Relaxed structures from a DFT study of Fe on Ga's site next to interstitial Li in Ga2O3 (C2/m)

They can include metastable forms and reference structures, such as a clean host or a free molecule. Learned potentials proposed many of the starting structures, and made any amorphous part.

A periodic cell (FeGa67LiO102, charge +2, net moment 4 μB), relaxed in HSE06:
171
Lattice="-3.3664 -4.563 -11.2802 -1.3865 -12.168 5.6401 -10.8923 6.084 -5.6401" pbc="T T T"
Ga -13.561 -1.494 -15.262
Ga -13.557 1.544 -15.243
O -13.095 -4.562 -13.504
O -13.132 -1.515 -13.491
O -13.071 1.551 -13.477
Ga -10.164 -3.05 -12.941
Ga -10.18 -0.006 -12.95
O -9.186 -1.521 -12.656
O -9.193 -4.583 -12.637
Ga -13.444 -6.083 -12.338
Ga -13.372 -3.049 -12.328
Ga -13.374 0.033 -12.317
O -11.556 -6.085 -11.652
O -11.524 -3.039 -11.656
O -5.416 -4.589 -11.621
O -11.523 0 -11.649
O -13.626 -7.602 -10.925
O -7.447 -6.137 -10.858
O -13.595 -4.57 -10.929
O -7.451 -3.049 -10.916
O -13.582 -1.519 -10.927
Ga -11.744 -10.667 -10.247
Ga -11.752 -7.612 -10.25
Ga -5.56 -6.029 -10.183
Ga -11.729 -4.562 -10.24
Ga -5.577 -3.021 -10.218
Ga -11.693 -1.52 -10.236
Ga -11.71 1.528 -10.219
O -9.83 -7.615 -9.943
O -3.659 -6.063 -9.896
O -9.816 -4.532 -9.925
O -9.784 -1.515 -9.912
O -9.797 1.518 -9.905
Ga -8.899 -6.063 -9.663
Ga -8.915 -9.162 -9.632
Ga -8.796 -3.03 -9.624
Ga -8.796 0.004 -9.622
O -12.056 -12.183 -9.077
O -12.056 -9.14 -9.092
O -12.055 -6.085 -9.09
O -12.052 -3.04 -9.087
O -5.92 -1.505 -9.069
O -12.048 -0.004 -9.08
O -5.774 -7.562 -8.963
O -5.919 -4.54 -9.041
O -12.053 3.039 -9.045
Li -7.346 -7.604 -8.216
O -8.323 -12.142 -7.862
O -8.397 -9.063 -7.858
O -8.408 -6.152 -7.866
O -8.346 -3.062 -7.848
O -8.344 -0.008 -7.844
Ga -5.432 -10.619 -7.276
Ga -11.652 -9.151 -7.309
Ga -11.649 -6.073 -7.309
Ga -5.445 -4.527 -7.272
Ga -11.581 -3.056 -7.318
Ga -5.458 -1.501 -7.292
Ga -11.57 -0.024 -7.318
Ga -11.571 3.013 -7.286
O -4.476 -12.15 -7.057
Ga -5.228 -7.57 -7.15
O -10.598 -10.635 -7.029
O -4.388 -9.152 -6.986
O -10.693 -7.612 -7.008
O -4.388 -5.998 -6.957
O -10.604 -4.585 -7.025
O -4.464 -3.014 -6.991
O -10.592 -1.541 -7.01
O -10.599 1.497 -6.985
O -10.626 4.548 -6.982
Ga -8.667 -13.679 -6.699
Ga -8.695 -10.642 -6.693
Ga -8.696 -4.568 -6.696
Ga -2.555 -3.026 -6.666
Ga -8.68 -1.533 -6.691
Ga -8.677 1.507 -6.681
Ga -8.886 -7.599 -6.51
O -6.78 -7.593 -6.076
O -6.798 -13.677 -6.006
O -6.808 -10.6 -6.036
O -12.948 -9.127 -5.979
O -12.959 -6.075 -5.991
O -6.813 -4.589 -6.008
O -6.802 -1.527 -5.995
O -6.795 1.519 -6.001
O -8.841 -12.145 -5.288
O -8.87 -9.107 -5.264
O -8.877 -6.093 -5.265
O -8.854 -3.052 -5.279
O -2.715 -1.52 -5.259
O -8.853 0.004 -5.273
O -8.864 3.026 -5.267
O -2.694 -4.553 -5.249
Ga -6.964 -12.162 -4.587
Ga -6.942 -9.115 -4.602
Ga -13.111 -7.604 -4.579
Ga -6.939 -6.078 -4.6
Ga -6.965 -3.042 -4.584
Ga -6.952 -0.006 -4.586
Ga -6.956 3.03 -4.592
O -5.056 -15.202 -4.26
O -5.051 -12.157 -4.296
O -5.031 -9.119 -4.296
O -11.191 -7.604 -4.265
O -5.027 -6.093 -4.26
O -11.199 -4.553 -4.275
O -11.197 -1.511 -4.277
O -11.236 1.522 -4.277
O -5.046 -3.056 -4.244
O -5.038 -0.018 -4.248
Ga -4.07 -13.679 -3.974
Ga -4.052 -10.646 -3.993
Ga -10.22 -9.128 -3.95
Ga -4.025 -7.612 -3.986
Ga -10.231 -6.071 -3.955
Ga -4.044 -4.568 -3.96
Ga -10.202 -3.039 -3.987
Ga -4.052 -1.537 -3.957
Ga -10.185 -0.012 -3.988
O -7.294 -10.629 -3.45
O -7.283 -7.596 -3.456
O -7.3 -4.572 -3.44
O -7.3 -1.527 -3.43
O -7.282 1.512 -3.428
O -3.598 -13.681 -2.201
O -3.597 -10.658 -2.218
O -9.749 -9.13 -2.189
O -3.587 -7.63 -2.214
O -9.76 -6.088 -2.194
O -3.611 -4.565 -2.16
O -9.755 -3.04 -2.211
O -3.572 -1.542 -2.17
O -3.577 1.52 -2.207
Ga -6.844 -10.633 -1.667
Ga -6.844 -7.597 -1.666
Ga -6.854 -4.568 -1.664
Ga -6.843 -1.525 -1.66
O -5.857 -12.151 -1.37
O -5.851 -9.114 -1.38
O -5.844 -6.078 -1.355
O -12.01 -4.559 -1.372
O -5.856 -3.053 -1.35
Ga -3.941 -9.152 -1.065
Ga -3.927 -6.129 -1.082
Ga -3.948 -12.168 -1.042
Ga -10.087 -7.609 -1.036
Ga -10.094 -4.56 -1.049
Ga -3.964 -3.036 -1.027
Ga -3.918 0.01 -1.047
O -2.043 -9.135 -0.386
O -8.195 -7.613 -0.372
O -2.044 -6.119 -0.392
O -8.201 -4.57 -0.373
O -2.027 -3.146 -0.277
O -4.103 -10.637 0.358
O -4.082 -7.579 0.362
O -10.254 -6.09 0.364
O -4.035 -4.532 0.483
Ga -2.221 -10.652 1.05
Ga -2.185 -7.642 0.963
Fe -2.18 -4.56 1.035
O -6.454 -6.125 1.348
O -6.426 -9.138 1.368
Ga -5.436 -7.628 1.648
Ga -5.442 -10.66 1.66
O -2.549 -12.166 2.217
O -2.551 -9.097 2.185
O -2.491 -5.955 2.161
Ga -2.093 -12.173 3.992
Ga -2.096 -9.119 3.965

A periodic cell (FeGa67LiO102, charge +1, net moment 5 μB), relaxed in HSE06:
171
Lattice="-3.3664 -4.563 -11.2802 -1.3865 -12.168 5.6401 -10.8923 6.084 -5.6401" pbc="T T T"
Ga -13.55 1.533 -15.248
O -13.071 -4.576 -13.49
O -13.11 -1.512 -13.478
O -13.068 1.548 -13.479
Ga -10.204 -0.01 -12.954
Ga -10.185 -3.05 -12.943
O -9.204 -1.522 -12.655
O -9.212 -4.579 -12.639
Ga -13.436 -6.09 -12.336
Ga -13.378 -3.054 -12.329
Ga -13.381 0.027 -12.315
O -11.555 -6.087 -11.647
O -5.413 -4.575 -11.638
O -11.532 -3.036 -11.646
O -11.529 0.004 -11.638
O -13.619 -7.608 -10.921
O -7.468 -6.112 -10.871
O -13.596 -4.567 -10.916
O -7.459 -3.053 -10.914
O -13.586 -1.514 -10.914
Ga -11.739 -10.667 -10.253
Ga -11.753 -7.606 -10.251
Ga -5.537 -6.07 -10.243
Ga -11.74 -4.552 -10.231
Ga -5.572 -3.041 -10.226
Ga -11.705 -1.513 -10.223
Ga -11.71 1.533 -10.214
O -9.845 -7.603 -9.946
O -3.637 -6.076 -9.901
O -9.831 -4.519 -9.921
O -9.794 -1.509 -9.911
O -9.792 1.525 -9.919
Ga -8.906 -9.153 -9.689
Ga -8.91 -6.051 -9.678
Ga -8.805 -3.023 -9.625
Ga -8.801 0.007 -9.622
O -12.063 -12.185 -9.084
O -12.065 -9.136 -9.099
O -12.062 -6.079 -9.086
O -5.902 -4.574 -9.069
O -12.06 -3.031 -9.071
O -5.912 -1.52 -9.075
O -12.045 0.007 -9.068
O -12.046 3.051 -9.059
O -5.774 -7.603 -9.001
Li -7.35 -7.582 -8.264
O -8.346 -12.18 -7.87
O -8.399 -9.04 -7.897
O -8.415 -6.139 -7.88
O -8.35 -3.052 -7.852
O -8.347 -0.002 -7.847
Ga -5.428 -10.656 -7.296
Ga -11.663 -9.141 -7.318
Ga -11.645 -6.065 -7.308
Ga -5.442 -4.547 -7.298
Ga -11.593 -3.04 -7.297
Ga -5.454 -1.51 -7.299
Ga -11.585 -0.001 -7.295
Ga -11.593 3.04 -7.284
Ga -5.23 -7.6 -7.189
O -4.455 -12.178 -7.013
O -10.627 -10.636 -7.039
O -4.388 -9.174 -6.979
O -10.693 -7.609 -7.013
O -4.393 -6.022 -6.975
O -10.608 -4.572 -7.024
O -4.463 -3.029 -7.007
O -10.6 -1.523 -7.01
O -10.602 1.521 -7.005
O -10.606 4.561 -7.005
Ga -8.681 -13.699 -6.685
Fe -8.695 -10.647 -6.734
Ga -8.697 -4.563 -6.704
Ga -2.557 -3.028 -6.67
Ga -8.686 -1.523 -6.689
Ga -8.686 1.514 -6.683
Ga -8.875 -7.597 -6.53
O -6.779 -7.596 -6.099
O -6.798 -13.687 -6.006
O -6.781 -10.616 -6.013
O -12.952 -9.118 -5.985
O -12.958 -6.07 -5.994
O -6.809 -4.592 -6.029
O -6.799 -1.533 -6.006
O -6.795 1.517 -6.007
O -8.842 -12.175 -5.278
O -8.863 -9.085 -5.264
O -8.873 -6.089 -5.279
O -2.696 -4.551 -5.258
O -8.851 -3.055 -5.287
O -2.721 -1.516 -5.265
O -8.842 -0.007 -5.282
O -8.845 3.036 -5.28
Ga -6.962 -12.166 -4.591
Ga -6.937 -9.124 -4.613
Ga -13.111 -7.598 -4.585
Ga -6.935 -6.082 -4.62
Ga -6.963 -3.043 -4.597
Ga -6.957 -0.005 -4.596
Ga -6.959 3.029 -4.602
O -5.047 -15.208 -4.264
O -5.049 -12.16 -4.274
O -5.03 -9.111 -4.281
O -11.188 -7.598 -4.274
O -5.029 -6.09 -4.276
O -11.191 -4.554 -4.275
O -5.048 -3.055 -4.269
O -11.18 -1.516 -4.269
O -5.047 -0.014 -4.262
O -11.159 1.519 -4.264
Ga -4.066 -13.682 -3.974
Ga -4.055 -10.642 -3.985
Ga -10.214 -9.121 -3.957
Ga -4.026 -7.602 -3.969
Ga -10.22 -6.071 -3.961
Ga -4.047 -4.566 -3.97
Ga -10.194 -3.039 -3.986
Ga -4.062 -1.534 -3.966
Ga -10.176 -0.005 -3.979
Ga -10.177 3.046 -3.978
O -7.277 -7.597 -3.472
O -7.298 -4.574 -3.458
O -7.298 -10.633 -3.45
O -7.301 -1.528 -3.441
O -7.293 1.513 -3.433
O -3.598 -13.679 -2.2
O -3.599 -10.643 -2.209
O -9.735 -9.129 -2.199
O -3.586 -7.6 -2.196
O -9.738 -6.089 -2.203
O -3.598 -4.561 -2.188
O -9.735 -3.05 -2.211
O -3.601 -1.533 -2.186
O -3.598 1.511 -2.203
Ga -6.843 -10.634 -1.67
Ga -6.842 -7.597 -1.682
Ga -6.853 -4.564 -1.679
Ga -6.85 -1.527 -1.667
O -5.858 -12.156 -1.374
O -5.851 -9.114 -1.385
O -5.852 -6.077 -1.371
O -11.993 -4.568 -1.371
O -5.859 -3.048 -1.374
Ga -3.935 -9.125 -1.05
Ga -10.081 -4.566 -1.052
Ga -3.95 -12.159 -1.042
Ga -10.079 -7.611 -1.042
Ga -3.934 -6.085 -1.045
Ga -3.948 -3.046 -1.027
Ga -3.932 -0.005 -1.046
O -2.045 -9.121 -0.361
O -8.186 -7.61 -0.38
O -2.042 -6.073 -0.356
O -8.192 -4.571 -0.377
O -2.041 -3.043 -0.33
O -4.106 -10.637 0.363
O -4.092 -7.593 0.359
O -10.245 -6.089 0.358
O -4.1 -4.542 0.401
Ga -2.217 -10.639 1.048
Ga -2.168 -4.577 1.039
Ga -2.202 -7.603 1.051
O -6.435 -9.144 1.363
O -6.462 -6.126 1.361
Ga -5.443 -7.633 1.634
Ga -5.445 -10.662 1.661
O -2.548 -12.162 2.21
O -2.549 -9.119 2.206
O -2.533 -6.071 2.214
Ga -2.087 -12.171 3.982
Ga -2.084 -9.131 3.979

A periodic cell (FeGa67LiO102, net moment 4 μB), relaxed in HSE06:
171
Lattice="-3.3664 -4.563 -11.2802 -1.3865 -12.168 5.6401 -10.8923 6.084 -5.6401" pbc="T T T"
Ga -13.554 1.526 -15.25
O -13.072 -4.578 -13.498
O -13.112 -1.517 -13.481
O -13.068 1.543 -13.482
Ga -10.19 -3.052 -12.945
Ga -10.192 -0.008 -12.949
O -9.209 -4.576 -12.653
O -9.211 -1.529 -12.651
Ga -13.434 -6.094 -12.342
Ga -13.389 -3.06 -12.334
Ga -13.384 0.023 -12.318
O -11.554 -6.09 -11.66
O -11.541 -3.036 -11.654
O -5.409 -4.571 -11.638
O -11.533 -0.002 -11.642
O -13.611 -7.612 -10.93
O -7.466 -6.099 -10.892
O -13.601 -4.565 -10.926
O -7.46 -3.052 -10.91
O -13.596 -1.516 -10.917
Ga -11.743 -10.674 -10.257
Ga -11.736 -7.611 -10.247
Ga -5.555 -6.074 -10.228
Ga -11.74 -4.55 -10.243
Ga -5.565 -3.037 -10.233
Ga -11.712 -1.512 -10.227
Ga -11.717 1.532 -10.215
O -9.837 -4.519 -9.951
O -9.826 -7.608 -9.934
O -3.647 -6.082 -9.898
O -9.801 -1.512 -9.912
O -9.813 1.514 -9.901
Ga -8.894 -9.174 -9.668
Ga -8.892 -6.042 -9.671
Ga -8.811 -3.028 -9.622
Ga -8.805 0.004 -9.627
O -12.066 -12.189 -9.079
O -12.084 -9.152 -9.115
O -12.086 -6.07 -9.111
O -5.883 -4.562 -9.074
O -12.068 -3.03 -9.077
O -5.903 -1.52 -9.076
O -12.062 0.004 -9.07
O -12.048 3.054 -9.058
O -5.825 -7.603 -8.987
Li -7.402 -7.606 -8.147
O -8.349 -9.175 -7.922
O -8.352 -6.038 -7.923
O -8.361 -3.039 -7.85
O -8.362 -12.174 -7.846
O -8.354 -0.001 -7.849
Ga -5.442 -10.662 -7.301
Ga -11.67 -9.153 -7.331
Ga -11.668 -6.062 -7.328
Ga -5.441 -4.545 -7.3
Ga -11.597 -3.039 -7.303
Ga -5.45 -1.511 -7.302
Ga -11.596 -0.001 -7.298
Ga -11.599 3.039 -7.283
Ga -5.24 -7.601 -7.179
O -10.764 -7.608 -7.079
O -4.453 -12.18 -7.02
O -10.619 -10.639 -7.03
O -4.394 -9.181 -6.994
O -4.39 -6.023 -6.989
O -10.625 -4.572 -7.033
O -4.454 -3.027 -7.013
O -10.609 -1.52 -7.014
O -10.611 1.519 -7.001
O -10.611 4.558 -7.002
Ga -8.684 -13.688 -6.68
Ga -8.69 -10.632 -6.704
Ga -8.694 -4.579 -6.707
Ga -2.553 -3.03 -6.669
Ga -8.691 -1.524 -6.689
Ga -8.691 1.512 -6.685
Fe -8.913 -7.606 -6.506
O -6.735 -7.603 -6.052
O -6.791 -13.695 -6.004
O -6.783 -10.654 -6.017
O -12.957 -9.134 -5.982
O -12.965 -6.061 -5.99
O -6.785 -4.557 -6.021
O -6.793 -1.519 -6.01
O -6.793 1.516 -6.006
O -8.846 -12.186 -5.279
O -2.702 -4.556 -5.26
O -8.849 -3.025 -5.289
O -2.712 -1.516 -5.266
O -8.848 0.001 -5.283
O -8.849 3.032 -5.277
O -8.84 -9.248 -5.22
O -8.843 -5.961 -5.225
Ga -6.956 -12.165 -4.596
Ga -6.952 -9.129 -4.617
Ga -13.091 -7.601 -4.591
Ga -6.953 -6.08 -4.622
Ga -6.957 -3.044 -4.606
Ga -6.954 -0.006 -4.601
Ga -6.959 3.029 -4.601
O -5.037 -15.208 -4.265
O -5.035 -12.169 -4.276
O -5.033 -9.119 -4.275
O -11.165 -7.603 -4.284
O -5.035 -6.087 -4.27
O -11.203 -4.55 -4.267
O -5.037 -3.042 -4.272
O -11.183 -1.519 -4.275
O -5.041 -0.008 -4.26
O -11.174 1.521 -4.261
Ga -4.049 -13.687 -3.976
Ga -4.054 -10.645 -3.984
Ga -10.201 -9.142 -3.968
Ga -4.039 -7.603 -3.97
Ga -10.203 -6.062 -3.972
Ga -4.056 -4.564 -3.971
Ga -10.192 -3.041 -3.997
Ga -4.051 -1.526 -3.967
Ga -10.188 -0.004 -3.985
Ga -10.183 3.043 -3.98
O -7.298 -7.603 -3.463
O -7.26 -10.652 -3.435
O -7.266 -4.555 -3.445
O -7.293 -1.524 -3.446
O -7.294 1.511 -3.436
O -3.586 -13.681 -2.199
O -3.601 -10.642 -2.205
O -9.748 -9.134 -2.196
O -3.593 -7.599 -2.196
O -9.749 -6.091 -2.201
O -3.597 -4.557 -2.192
O -9.736 -3.052 -2.22
O -3.59 -1.528 -2.19
O -3.595 1.516 -2.198
Ga -6.831 -10.639 -1.66
Ga -6.846 -7.598 -1.681
Ga -6.841 -4.56 -1.671
Ga -6.845 -1.526 -1.673
O -5.848 -12.162 -1.362
O -5.852 -9.112 -1.373
O -5.851 -6.081 -1.377
O -11.992 -4.568 -1.371
O -5.852 -3.04 -1.368
Ga -10.077 -4.567 -1.056
Ga -3.946 -12.161 -1.037
Ga -3.939 -9.121 -1.044
Ga -10.084 -7.614 -1.049
Ga -3.938 -6.081 -1.042
Ga -3.945 -3.042 -1.028
Ga -3.93 -0.003 -1.041
O -2.05 -9.117 -0.364
O -8.193 -7.618 -0.382
O -2.048 -6.075 -0.359
O -8.191 -4.571 -0.382
O -2.043 -3.043 -0.324
O -4.109 -10.633 0.368
O -4.099 -7.594 0.369
O -10.25 -6.1 0.354
O -4.104 -4.549 0.386
Ga -2.218 -10.641 1.05
Ga -2.205 -7.606 1.046
Ga -2.19 -4.572 1.051
O -6.472 -6.134 1.33
O -6.436 -9.139 1.372
Ga -5.445 -10.654 1.668
Ga -5.445 -7.623 1.661
O -2.543 -12.168 2.209
O -2.555 -9.12 2.207
O -2.522 -6.081 2.206
Ga -2.086 -12.172 3.982
Ga -2.083 -9.132 3.978

A periodic cell (FeGa67LiO102, charge +2, net moment 4 μB), relaxed in DD-r2SCAN (26.5% exact exchange):
171
Lattice="-3.3153 -4.5262 -11.2031 -1.3831 -12.0698 5.6015 -10.7797 6.0349 -5.6015" pbc="T T T"
Ga -13.399 -1.485 -15.156
Ga -13.396 1.53 -15.139
O -12.937 -4.528 -13.409
O -12.975 -1.503 -13.397
O -12.915 1.538 -13.386
Ga -10.051 -3.026 -12.853
Ga -10.067 -0.007 -12.862
O -9.082 -4.547 -12.553
O -9.075 -1.509 -12.573
Ga -13.293 -6.037 -12.252
Ga -13.223 -3.026 -12.242
Ga -13.225 0.032 -12.232
O -11.423 -6.037 -11.568
O -11.392 -3.014 -11.572
O -11.391 0 -11.564
O -5.341 -4.552 -11.539
O -13.48 -7.541 -10.854
O -13.451 -4.533 -10.857
O -13.438 -1.506 -10.856
O -7.36 -6.088 -10.787
O -7.364 -3.025 -10.845
Ga -11.617 -10.583 -10.178
Ga -11.625 -7.551 -10.18
Ga -11.602 -4.524 -10.17
Ga -11.567 -1.507 -10.167
Ga -11.582 1.515 -10.151
Ga -5.488 -5.981 -10.118
Ga -5.507 -2.998 -10.15
O -9.722 -7.553 -9.873
O -9.71 -4.492 -9.856
O -3.606 -6.016 -9.828
O -9.677 -1.501 -9.842
O -9.689 1.506 -9.835
Ga -8.816 -9.091 -9.569
Ga -8.796 -6.011 -9.6
Ga -8.691 -3.004 -9.558
Ga -8.691 0.004 -9.556
O -11.936 -12.087 -9.014
O -11.933 -9.067 -9.03
O -11.932 -6.036 -9.028
O -5.854 -4.506 -8.981
O -11.932 -3.014 -9.023
O -5.856 -1.494 -9.007
O -11.928 -0.003 -9.017
O -11.932 3.015 -8.986
O -5.701 -7.507 -8.906
Li -7.263 -7.542 -8.169
O -8.222 -12.045 -7.809
O -8.299 -8.993 -7.808
O -8.312 -6.1 -7.815
O -8.245 -3.036 -7.795
O -8.243 -0.008 -7.792
Ga -11.533 -9.077 -7.26
Ga -11.53 -6.025 -7.259
Ga -11.465 -3.031 -7.267
Ga -11.453 -0.023 -7.268
Ga -5.371 -10.539 -7.225
Ga -5.385 -4.49 -7.225
Ga -5.398 -1.489 -7.244
Ga -11.454 2.991 -7.24
Ga -5.167 -7.512 -7.102
O -4.417 -12.056 -7.008
O -10.484 -10.55 -6.983
O -10.575 -7.551 -6.962
O -10.49 -4.547 -6.979
O -10.478 -1.528 -6.965
O -4.333 -9.083 -6.942
O -4.333 -5.95 -6.915
O -4.406 -2.989 -6.947
O -10.485 1.486 -6.941
O -10.51 4.511 -6.939
Ga -8.571 -13.57 -6.652
Ga -8.601 -4.531 -6.651
Ga -8.6 -10.558 -6.647
Ga -2.517 -3.002 -6.621
Ga -8.584 -1.521 -6.645
Ga -8.581 1.494 -6.636
Ga -8.781 -7.538 -6.471
O -6.72 -13.568 -5.961
O -6.73 -10.518 -5.99
O -6.707 -7.533 -6.039
O -6.735 -4.552 -5.965
O -6.723 -1.516 -5.952
O -6.717 1.505 -5.956
O -12.812 -9.053 -5.936
O -12.822 -6.027 -5.947
O -8.751 -12.049 -5.256
O -8.777 -9.036 -5.232
O -8.783 -6.043 -5.233
O -2.662 -4.516 -5.219
O -8.762 -3.029 -5.247
O -2.682 -1.508 -5.228
O -8.76 0.001 -5.242
O -8.771 3 -5.236
Ga -6.891 -12.064 -4.557
Ga -6.871 -9.044 -4.571
Ga -12.978 -7.542 -4.55
Ga -6.869 -6.028 -4.57
Ga -6.891 -3.018 -4.555
Ga -6.878 -0.007 -4.557
Ga -6.884 3.003 -4.562
O -4.997 -12.059 -4.263
O -4.979 -9.044 -4.266
O -5.002 -15.08 -4.228
O -11.078 -7.543 -4.233
O -4.975 -6.045 -4.231
O -11.087 -4.517 -4.243
O -4.992 -3.032 -4.214
O -11.082 -1.501 -4.245
O -4.985 -0.019 -4.217
O -11.113 1.505 -4.242
Ga -4.001 -10.56 -3.964
Ga -3.974 -7.551 -3.957
Ga -10.091 -3.017 -3.959
Ga -10.071 -0.016 -3.958
Ga -4.019 -13.568 -3.946
Ga -10.109 -9.055 -3.925
Ga -10.119 -6.023 -3.929
Ga -3.993 -4.533 -3.933
Ga -4.001 -1.526 -3.931
O -7.227 -10.545 -3.425
O -7.215 -7.535 -3.434
O -7.232 -4.535 -3.417
O -7.233 -1.515 -3.408
O -7.216 1.498 -3.404
O -3.55 -13.571 -2.187
O -3.551 -10.571 -2.202
O -9.642 -9.057 -2.176
O -3.541 -7.567 -2.197
O -9.652 -6.04 -2.18
O -9.648 -3.018 -2.196
O -3.527 -1.529 -2.157
O -3.531 1.507 -2.192
O -3.566 -4.528 -2.146
Ga -6.78 -10.547 -1.656
Ga -6.782 -7.536 -1.657
Ga -6.793 -4.531 -1.654
Ga -6.781 -1.513 -1.65
O -5.795 -12.054 -1.364
O -5.791 -9.04 -1.374
O -11.889 -4.525 -1.365
O -5.785 -6.028 -1.348
O -5.797 -3.028 -1.343
Ga -3.899 -9.077 -1.055
Ga -3.888 -6.078 -1.072
Ga -3.907 -12.07 -1.034
Ga -9.987 -7.549 -1.03
Ga -9.993 -4.525 -1.041
Ga -3.923 -3.01 -1.024
Ga -3.878 0.009 -1.039
O -2.02 -9.061 -0.377
O -8.114 -7.554 -0.367
O -2.02 -6.064 -0.383
O -8.119 -4.534 -0.366
O -2.006 -3.113 -0.279
O -4.066 -10.551 0.353
O -4.046 -7.52 0.356
O -10.159 -6.042 0.356
O -4.006 -4.5 0.472
Ga -2.202 -10.566 1.042
Ga -2.167 -7.581 0.964
Fe -2.16 -4.526 1.023
O -6.4 -6.081 1.34
O -6.37 -9.067 1.362
Ga -5.387 -10.576 1.649
Ga -5.382 -7.57 1.637
O -2.537 -12.069 2.202
O -2.538 -9.026 2.173
O -2.482 -5.923 2.151
Ga -2.086 -9.049 3.939
Ga -2.084 -12.076 3.963

A periodic cell (FeGa67LiO102, charge +1, net moment 5 μB), relaxed in DD-r2SCAN (26.5% exact exchange):
171
Lattice="-3.3153 -4.5262 -11.2031 -1.3831 -12.0698 5.6015 -10.7797 6.0349 -5.6015" pbc="T T T"
Ga -13.39 1.521 -15.144
O -12.917 -4.54 -13.398
O -12.957 -1.5 -13.387
O -12.914 1.535 -13.387
Ga -10.072 -3.027 -12.855
Ga -10.093 -0.013 -12.866
O -9.102 -4.544 -12.554
O -9.095 -1.511 -12.572
Ga -13.287 -6.042 -12.251
Ga -13.23 -3.031 -12.245
Ga -13.234 0.027 -12.231
O -11.424 -6.038 -11.564
O -5.34 -4.539 -11.555
O -11.402 -3.011 -11.563
O -11.4 0.003 -11.555
O -13.475 -7.547 -10.851
O -7.381 -6.064 -10.798
O -13.453 -4.531 -10.846
O -7.373 -3.029 -10.844
O -13.444 -1.502 -10.845
Ga -11.613 -10.582 -10.183
Ga -11.626 -7.545 -10.182
Ga -5.468 -6.022 -10.173
Ga -11.614 -4.515 -10.162
Ga -5.503 -3.017 -10.158
Ga -11.58 -1.501 -10.155
Ga -11.584 1.52 -10.146
O -9.736 -7.542 -9.876
O -9.726 -4.48 -9.852
O -3.586 -6.026 -9.833
O -9.688 -1.497 -9.84
O -9.685 1.513 -9.848
Ga -8.806 -9.082 -9.625
Ga -8.809 -5.999 -9.615
Ga -8.701 -2.997 -9.56
Ga -8.699 0.007 -9.555
O -11.944 -12.088 -9.022
O -11.944 -9.063 -9.038
O -11.94 -6.031 -9.024
O -5.839 -4.537 -9.007
O -11.942 -3.006 -9.009
O -5.849 -1.509 -9.013
O -11.926 0.007 -9.006
O -11.926 3.026 -8.997
O -5.702 -7.542 -8.94
Li -7.27 -7.519 -8.221
O -8.244 -12.088 -7.818
O -8.304 -8.967 -7.846
O -8.32 -6.086 -7.829
O -8.251 -3.027 -7.8
O -8.247 -0.002 -7.794
Ga -11.547 -9.067 -7.27
Ga -11.528 -6.018 -7.258
Ga -5.396 -1.498 -7.25
Ga -5.369 -10.572 -7.247
Ga -5.383 -4.509 -7.249
Ga -11.478 -3.015 -7.249
Ga -11.47 -0.002 -7.246
Ga -11.477 3.015 -7.236
Ga -5.172 -7.539 -7.14
O -4.399 -12.082 -6.968
O -10.52 -10.551 -6.994
O -10.577 -7.548 -6.967
O -10.496 -4.535 -6.979
O -4.407 -3.004 -6.962
O -10.487 -1.512 -6.966
O -10.489 1.508 -6.962
O -10.492 4.523 -6.962
O -4.334 -9.102 -6.934
O -4.339 -5.973 -6.93
Fe -8.602 -10.561 -6.68
Ga -8.604 -4.525 -6.658
Ga -8.586 -13.591 -6.642
Ga -2.52 -3.004 -6.624
Ga -8.592 -1.512 -6.644
Ga -8.592 1.501 -6.638
Ga -8.771 -7.535 -6.492
O -6.707 -7.535 -6.059
O -6.721 -13.578 -5.961
O -6.703 -10.532 -5.967
O -6.734 -4.554 -5.985
O -6.722 -1.522 -5.962
O -6.719 1.503 -5.963
O -12.818 -9.044 -5.94
O -12.824 -6.022 -5.95
O -8.762 -3.031 -5.255
O -8.753 -0.008 -5.251
O -8.754 -12.078 -5.245
O -8.773 -9.014 -5.232
O -8.782 -6.04 -5.247
O -2.665 -4.515 -5.227
O -2.69 -1.504 -5.234
O -8.756 3.01 -5.249
Ga -6.889 -12.07 -4.56
Ga -6.867 -9.051 -4.58
Ga -12.981 -7.537 -4.555
Ga -6.866 -6.032 -4.589
Ga -6.892 -3.019 -4.568
Ga -6.886 -0.007 -4.566
Ga -6.888 3.003 -4.572
O -4.978 -9.037 -4.251
O -4.995 -15.086 -4.232
O -4.997 -12.063 -4.242
O -11.077 -7.536 -4.242
O -4.978 -6.042 -4.246
O -11.081 -4.518 -4.243
O -4.996 -3.032 -4.238
O -11.071 -1.505 -4.237
O -4.995 -0.016 -4.23
O -11.048 1.505 -4.234
Ga -4.006 -10.556 -3.958
Ga -10.087 -3.015 -3.959
Ga -10.068 -0.006 -3.952
Ga -10.07 3.021 -3.952
Ga -4.016 -13.572 -3.947
Ga -10.107 -9.048 -3.93
Ga -3.977 -7.541 -3.941
Ga -10.111 -6.022 -3.935
Ga -3.998 -4.531 -3.943
Ga -4.013 -1.523 -3.939
O -7.231 -10.549 -3.426
O -7.211 -7.536 -3.449
O -7.232 -4.537 -3.434
O -7.235 -1.517 -3.418
O -7.228 1.499 -3.409
O -3.551 -13.569 -2.186
O -3.554 -10.557 -2.195
O -9.63 -9.056 -2.185
O -3.541 -7.539 -2.182
O -9.634 -6.041 -2.189
O -3.554 -4.526 -2.174
O -9.631 -3.026 -2.197
O -3.556 -1.522 -2.172
O -3.553 1.497 -2.189
Ga -6.781 -10.549 -1.658
Ga -6.781 -7.535 -1.671
Ga -6.791 -4.528 -1.668
Ga -6.788 -1.516 -1.657
O -5.798 -12.058 -1.368
O -5.792 -9.041 -1.379
O -5.793 -6.028 -1.364
O -11.876 -4.532 -1.365
O -5.799 -3.024 -1.367
Ga -3.91 -12.061 -1.035
Ga -3.896 -9.052 -1.042
Ga -9.981 -7.55 -1.036
Ga -3.895 -6.037 -1.036
Ga -9.983 -4.53 -1.045
Ga -3.907 -3.023 -1.02
Ga -3.892 -0.007 -1.038
O -2.024 -9.048 -0.356
O -8.106 -7.55 -0.374
O -2.021 -6.025 -0.35
O -8.112 -4.535 -0.37
O -2.02 -3.019 -0.326
O -4.071 -10.552 0.356
O -4.058 -7.533 0.353
O -10.152 -6.04 0.35
O -4.065 -4.506 0.396
Ga -2.2 -10.555 1.04
Ga -2.186 -7.543 1.043
Ga -2.151 -4.541 1.031
O -6.38 -9.073 1.355
O -6.407 -6.082 1.354
Ga -5.393 -10.578 1.649
Ga -5.391 -7.575 1.625
O -2.537 -12.064 2.195
O -2.537 -9.047 2.191
O -2.521 -6.023 2.199
Ga -2.079 -12.074 3.954
Ga -2.077 -9.059 3.951
